Calculated properties

With r2SCAN meta-GGA, we obtain for D022 Al3Ti in I4/mmm, tetragonal a volume of 16 Å³/atom.